[r2SCAN+D3(BJ)] AuGaNI in R3m, No. 160: lattice constant a = 3.159 Å, lattice constant c = 29.35 Å, density = 8.005 g/cm³, mean distance to the nearest neighbour = 2.493 Å